DFT results

- monoclinic HfO2 (P21/c), In on Hf's site next to Zr on Hf's site, charge +1, spin 1, about C1 symmetry, nucleus: O with 1 Zr at 2.04 Å and 2 Hf at 2.08 to 2.16 Å, 2.67 Å from the atom with the most spin: HSE06 isotropic ¹⁷O hyperfine coupling a -6.42 MHz, axial ¹⁷O hyperfine coupling b (A∥ = a + 2b) -6.89 MHz, quadrupole coupling eQVzz/h of ¹⁷O -1.51 MHz, field-gradient asymmetry η 0.52, net spin on the atom (in its Voronoi cell) 0.079 electrons, net s spin on the atom (in its PAW sphere) 0.002 electrons
- monoclinic ZrO<sub>2</sub>, (V<sub>O</sub>–Y<sub>Zr</sub>) defect complex, charge 0, spin 1/2, on the O site with 3 Zr at a mean 2.09 Å, about C1 symmetry, nucleus: O with 2 Zr at 2.03 to 2.07 Å and 1 Y at 2.24 Å, 3.67 Å from the atom with the most spin: HSE06 isotropic ¹⁷O hyperfine coupling a -6.42 MHz, axial ¹⁷O hyperfine coupling b (A∥ = a + 2b) -1.77 MHz, quadrupole coupling eQVzz/h of ¹⁷O 1.29 MHz, field-gradient asymmetry η 0.26, net spin on the atom (in its Voronoi cell) 0.028 electrons, net s spin on the atom (in its PAW sphere) 0.001 electrons
- cubic Y<sub>2</sub>O<sub>3</sub> (Ia-3, cubic), (H<sub>i</sub>–Al<sub>Y</sub>) defect complex, charge +2, spin 1/2, on the Y site with 6 O at a mean 2.28 Å, about C1 symmetry, nucleus: O with 1 Al at 1.82 Å and 3 Y at 2.37 to 2.60 Å, 2.83 Å from the atom with the most spin: PBEsol on HSE06 geometries isotropic ¹⁷O hyperfine coupling a -5.55 MHz, axial ¹⁷O hyperfine coupling b (A∥ = a + 2b) -13.7 MHz, quadrupole coupling eQVzz/h of ¹⁷O -2.01 MHz, net spin on the atom (in its Voronoi cell) 0.090 electrons
- hexagonal GeO<sub>2</sub>, (V<sub>O</sub>–Al<sub>Ge</sub>) defect complex, charge 0, spin 1/2, about C1 symmetry, nucleus: O with 2 Ge at 1.73 to 1.77 Å, 1.77 Å from the atom with the most spin: HSE06 isotropic ¹⁷O hyperfine coupling a -104 MHz, axial ¹⁷O hyperfine coupling b (A∥ = a + 2b) -12.4 MHz, quadrupole coupling eQVzz/h of ¹⁷O -7.99 MHz, field-gradient asymmetry η 0.46, net spin on the atom (in its Voronoi cell) 0.082 electrons, net s spin on the atom (in its PAW sphere) 0.012 electrons
- α-Al<sub>2</sub>O<sub>3</sub>, (La<sub>Al</sub>–Ge<sub>Al</sub>) defect complex, charge +2, spin 1/2, about C1 symmetry, nucleus: O with 4 Al at 1.86 to 1.98 Å, 2.57 Å from the atom with the most spin: HSE06 isotropic ¹⁷O hyperfine coupling a -3.76 MHz, axial ¹⁷O hyperfine coupling b (A∥ = a + 2b) -5.19 MHz, quadrupole coupling eQVzz/h of ¹⁷O 2.14 MHz, field-gradient asymmetry η 0.56, net spin on the atom (in its Voronoi cell) 0.027 electrons, net s spin on the atom (in its PAW sphere) 0.001 electrons
- beta-Ga2O3 (C2/m), F on O's site next to Fe on Ga's site, charge 0, spin 2, on the O site with 3 Ga at a mean 1.91 Å and the Ga site with 6 O at a mean 2.00 Å, about C1 symmetry, nucleus: O with 3 Ga at 1.84 to 2.03 Å and 1 Fe at 2.13 Å, 2.13 Å from the atom with the most spin: DD-PBE0 on HSE06 geometries isotropic ¹⁷O hyperfine coupling a -10.8 MHz, axial ¹⁷O hyperfine coupling b (A∥ = a + 2b) -2.14 MHz, net spin on the atom (in its Voronoi cell) 0.041 electrons
- rutile SnO<sub>2</sub>, (V<sub>O</sub>–Zn<sub>Sn</sub>) defect complex, charge +1, spin 1/2, about Cs symmetry, nucleus: O with 2 Sn at 2.15 to 2.17 Å and 1 Zn at 2.30 Å, with the most spin: DD-PBE0 on HSE06 geometries isotropic ¹⁷O hyperfine coupling a -51.1 MHz, axial ¹⁷O hyperfine coupling b (A∥ = a + 2b) -134 MHz, quadrupole coupling eQVzz/h of ¹⁷O -13.9 MHz, net spin on the atom (in its Voronoi cell) 0.921 electrons
- InGaZnO4 (P2/m), Co on Ga's site, Ga and Zn ordered in rows, charge -1, spin 3/2, about Cs symmetry, nucleus: O with 1 Co at 2.02 Å and 3 In at 2.16 to 2.19 Å, 2.02 Å from the atom with the most spin: DD-PBE0 on HSE06 geometries isotropic ¹⁷O hyperfine coupling a -14.7 MHz, axial ¹⁷O hyperfine coupling b (A∥ = a + 2b) -2.09 MHz, quadrupole coupling eQVzz/h of ¹⁷O 0.57 MHz, net spin on the atom (in its Voronoi cell) 0.047 electrons
- rutile TiO<sub>2</sub> (P4<sub>2</sub>/mnm, tetragonal), Pt<sub>Ti</sub> center, charge +1, spin 1/2, about C1 symmetry, nucleus: O with 1 Pt at 1.97 Å and 2 Ti at 1.98 Å, 2.76 Å from the atom with the most spin: PBEsol on HSE06 geometries isotropic ¹⁷O hyperfine coupling a -0.72 MHz, axial ¹⁷O hyperfine coupling b (A∥ = a + 2b) -6.05 MHz, quadrupole coupling eQVzz/h of ¹⁷O -6.32 MHz, net spin on the atom (in its Voronoi cell) 0.039 electrons
- HfZrO<sub>4</sub> (Pc, monoclinic), (N<sub>O</sub>–Al<sub>Zr</sub>) defect complex, polar orthorhombic phase, Hf and Zr in alternate (001) planes, charge -1, spin 1/2, on the O site with 1 Hf and 2 Zr at a mean 2.11 Å, about C1 symmetry, nucleus: O with 1 Al at 2.01 Å, 1 Zr at 2.01 Å and 1 Hf at 2.12 Å, 2.64 Å from the atom with the most spin: r2SCAN on HSE06 geometries (remark: in a test radical the isotropic part was over 25% off the all-electron value) isotropic ¹⁷O hyperfine coupling a -8.95 MHz, axial ¹⁷O hyperfine coupling b (A∥ = a + 2b) -4.67 MHz
- low quartz (SiO<sub>2</sub>), (Cu<sub>i</sub>–Hf<sub>Si</sub>) defect complex, charge +2, spin 1/2, about C1 symmetry, nucleus: O with 1 Si at 1.65 Å, 1 Hf at 2.00 Å and 1 Cu at 2.08 Å, 2.08 Å from the atom with the most spin: PBEsol on HSE06 geometries isotropic ¹⁷O hyperfine coupling a -32.5 MHz, axial ¹⁷O hyperfine coupling b (A∥ = a + 2b) -14.0 MHz, quadrupole coupling eQVzz/h of ¹⁷O 3.77 MHz, net spin on the atom (in its Voronoi cell) 0.082 electrons
- bixbyite In2O3 (Ia-3), Ga on In's site next to N on O's site, charge 0, spin 1/2, on the In site with 6 O at a mean 2.19 Å, about C1 symmetry, nucleus: O with 3 In at 2.10 to 2.20 Å and 1 Ga at 2.25 Å, 2.69 Å from the atom with the most spin: DD-PBE0 on HSE06 geometries isotropic ¹⁷O hyperfine coupling a -24.0 MHz, axial ¹⁷O hyperfine coupling b (A∥ = a + 2b) -12.7 MHz, quadrupole coupling eQVzz/h of ¹⁷O -2.51 MHz, net spin on the atom (in its Voronoi cell) 0.071 electrons
- HfSiO<sub>4</sub> (I4<sub>1</sub>/amd, tetragonal), V<sub>Si</sub> center, charge +2, spin 2, about Cs symmetry, nucleus: O with 1 O at 1.32 Å and 1 Hf at 2.27 Å, 6.44 Å from the atom with the most spin: r2SCAN on HSE06 geometries (remark: a lower, rearranged state exists; the state is in doubt; in a test radical the isotropic part was over 25% off the all-electron value) isotropic ¹⁷O hyperfine coupling a -18.8 MHz, axial ¹⁷O hyperfine coupling b (A∥ = a + 2b) -23.4 MHz
- hexagonal La<sub>2</sub>O<sub>3</sub> (P-3m1, trigonal), Mn<sub>La</sub> center, charge 0, spin 2, about C1 symmetry, nucleus: O with 1 Mn at 1.93 Å and 3 La at 2.40 to 2.43 Å, 1.93 Å from the atom with the most spin: r2SCAN on HSE06 geometries (remark: in a test radical the isotropic part was over 25% off the all-electron value) isotropic ¹⁷O hyperfine coupling a -1.72 MHz, axial ¹⁷O hyperfine coupling b (A∥ = a + 2b) 1.99 MHz
- B1 MgO, (Na<sub>Mg</sub>–N<sub>O</sub>) defect complex, charge +1, spin 1/2, about Cs symmetry, nucleus: O with 6 Mg at 2.09 to 2.15 Å, 2.71 Å from the atom with the most spin, mean of 2 alike: DD-PBE0 on HSE06 geometries (remark: this charge is never the stable one) isotropic ¹⁷O hyperfine coupling a -4.51 MHz, axial ¹⁷O hyperfine coupling b (A∥ = a + 2b) -4.22 MHz, net spin on the atom (in its Voronoi cell) 0.022 electrons
- tetragonal SrTiO<sub>3</sub> (I4/mcm, tetragonal), Cr<sub>Ti</sub> center, charge +1, spin 1/2, about C1 symmetry, nucleus: O with 1 Cr at 1.76 Å, 1 Ti at 2.26 Å and 3 Sr at 2.60 to 2.80 Å, 1.76 Å from the atom with the most spin: HSE06 (remark: some of the distortion may be the host's own) isotropic ¹⁷O hyperfine coupling a 6.47 MHz, axial ¹⁷O hyperfine coupling b (A∥ = a + 2b) -4.29 MHz, quadrupole coupling eQVzz/h of ¹⁷O -2.84 MHz, field-gradient asymmetry η 0.59, net spin on the atom (in its Voronoi cell) -0.076 electrons, net s spin on the atom (in its PAW sphere) -0.002 electrons